Computed values

Si2Cl6 adsorbed on bare cubic TaN(100), distorted, coverage 0.65 per nm², intact
functional: rev-vdW-DF2
remark: partly dissociated, with a bond stretched by over 18%; the thin slab distorts; the surface is metastable, as it has a lower form
shortest Cl-Ta bond length between adsorbate and surface: 2.50 angstrom